Within WC, Sn-site Nb in chalcopyrite zinc tin phosphide (substituted fraction x = 1/8) (remark: doubtful: it includes the strain energy of another functional's geometry) is found to have a substitution energy E_sub of 0.69 eV. Within HSE06, Se-site Cl in Hg4 S2 Se1 Te1 (space group Pmm2, no. 25) (substituted fraction x = 1/4) (remark: doubtful: it includes the strain energy of another functional's geometry) is found to have a substitution energy E_sub of 0.04 eV.